First-principles data

Sr2YO3F [P4/nmm, No. 129]; HSE06; heat of formation -3.31 eV atom⁻¹
Cs2KV2F9 [P63/mmc]; PBE+U; heat of formation -3.19 eV atom⁻¹
Hg2Zn2SeTe3 [P3m1, No. 156]; PBEsol; heat of formation -0.29 eV atom⁻¹
RbInBiH [P3m1, No. 156]; r²SCAN+rVV10; heat of formation -0.33 eV atom⁻¹
Sn4PbAs2 [P1, No. 1]; HSE06; heat of formation 0.01 eV atom⁻¹
GaB4As3P2 [R3m, No. 160]; PBEsol; heat of formation -0.06 eV atom⁻¹
Ba10N4SeS3 [P1]; r2SCAN; heat of formation -1.33 eV atom⁻¹
In4Al2NAs5 [Pm]; r2SCAN; heat of formation -0.33 eV atom⁻¹
Mg3Y3PtAuAl [P-6, No. 174]; WC (remark: doubtful: it includes the strain energy of another functional's geometry); heat of formation -0.66 eV atom⁻¹
NbIr2 [Cmcm, No. 63]; MS1 (remark: doubtful: it includes the strain energy of another functional's geometry); heat of formation -0.48 eV atom⁻¹
TaPt6Pb [Cmmm, No. 65], chemically ordered, Cmmm; r2SCAN; heat of formation -0.37 eV atom⁻¹
BaAuAl [Pnma, No. 62]; rMS-RPBEl (remark: doubtful: it includes the strain energy of another functional's geometry); heat of formation -0.58 eV atom⁻¹